Calculations on cubic RhMnTiSi in F-43m, cubic with r2SCAN yield a magnetic moment of 0.00 μB per atom.